| Formula | Symmetry | Theory | DOS-weighted average of E − E_F over occupied Am 5f states [eV] | S 3p orbital occupancy per atom | DOS-weighted average of E − E_F over occupied S 3p states [eV] |
|---|---|---|---|---|---|
| KCuAm2S4 | Cmcm | r²SCAN | -0.67 | 4.6 | -3.01 |